DFT results

compound  space group  system  method  remark  isotropic ⁶⁷Zn hyperfine coupling a [MHz]  axial ⁶⁷Zn hyperfine coupling b (A∥ = a + 2b) [MHz]
zinc oxide (ZnO)  -  In_Zn-V_Zn associate, charge +1, spin 1, about Cs symmetry, nucleus: Zn with 4 O at 1.94 to 2.00 Å, 2.0 Å from the atom with the most spin, mean of 2 alike, the lower in isotropic coupling's size of 2 such  r2SCAN on HSE06 geometries  the isotropic part lacks core polarization  -10.1  -1.03
IGZO (InGaZnO4)  P2/m, No. 10  Hg_Ga center, Ga and Zn ordered in rows, charge 0, spin 1/2, about Cs symmetry, nucleus: Zn with 5 O at 1.98 to 2.18 Å, 2.07 Å from the atom with the most spin, mean of 2 alike  HSE06  the isotropic part lacks core polarization  -7.21  0.33